Simulation summary

Compound; Symmetry; Case; Functional; Computed energy band gap [eV]; lab value
rock-salt PSc; Fm3̄m; under an applied pressure of 4 GPa; DFT-PBE; 0.0; PSc (Fm-3m) at ambient pressure: band gap = 1.1 eV